{"formula": "Fe₂Sn₁₃", "sg": "P-1, No. 2", "xc": "r²SCAN", "electronic density of states N(EF) with SO coupling [per eV per atom]": 0.44}
{"formula": "NbFe2Pt9", "sg": "P4/mmm", "xc": "r²SCAN", "electronic density of states N(EF) with SO coupling [per eV per atom]": 0.50, "E_coh with spin-orbit coupling [eV atom⁻¹]": 5.58}
{"formula": "CaPaNi2P2", "sg": "P-3m1", "xc": "r²SCAN", "electronic density of states N(EF) with SO coupling [per eV per atom]": 0.55}
{"formula": "Ag₃IrBr₇", "sg": "Cm, No. 8", "xc": "r²SCAN+rVV10", "electronic density of states N(EF) with SO coupling [per eV per atom]": 0.43}
{"formula": "VCrIrPt", "sg": "Pmmm, No. 47", "xc": "r²SCAN", "electronic density of states N(EF) with SO coupling [per eV per atom]": 0.77, "E_coh with spin-orbit coupling [eV atom⁻¹]": 5.38}
{"formula": "TiPt₆In", "sg": "P4/mmm, No. 123", "xc": "r²SCAN", "electronic density of states N(EF) with SO coupling [per eV per atom]": 0.50}
{"formula": "ZrPd₄Au₃", "sg": "I4/mmm, No. 139", "xc": "r²SCAN", "electronic density of states N(EF) with SO coupling [per eV per atom]": 0.49}
{"formula": "MgAu₂", "sg": "Cmcm, No. 63", "xc": "r²SCAN", "electronic density of states N(EF) with SO coupling [per eV per atom]": 0.25}
{"formula": "Pd₂HfGa", "sg": "P6₃/mmc, No. 194", "xc": "r²SCAN", "electronic density of states N(EF) with SO coupling [per eV per atom]": 0.54}
{"formula": "PtCuAu₆", "sg": "P4/mmm, No. 123", "xc": "r²SCAN", "electronic density of states N(EF) with SO coupling [per eV per atom]": 0.32}
{"formula": "Au₄BiSb", "sg": "F-43m, No. 216", "xc": "r²SCAN", "electronic density of states N(EF) with SO coupling [per eV per atom]": 0.26}
{"formula": "Zr₆Pt₂C", "sg": "P2₁/c, No. 14", "xc": "r²SCAN", "electronic density of states N(EF) with SO coupling [per eV per atom]": 0.61, "E_coh with spin-orbit coupling [eV atom⁻¹]": 6.46}
{"formula": "Ba₂RhPtIn₆", "sg": "Immm, No. 71", "xc": "r²SCAN", "electronic density of states N(EF) with SO coupling [per eV per atom]": 0.36}
{"formula": "Y₆Si₂Te₃Se", "sg": "C2/m, No. 12", "xc": "r²SCAN+rVV10", "electronic density of states N(EF) with SO coupling [per eV per atom]": 0.35}
{"formula": "Nb₄Mo₃Re", "sg": "Pmmm, No. 47", "xc": "r²SCAN", "electronic density of states N(EF) with SO coupling [per eV per atom]": 0.53}
{"formula": "Mg6HgPb2", "sg": "P-62m", "xc": "r²SCAN", "electronic density of states N(EF) with SO coupling [per eV per atom]": 0.19}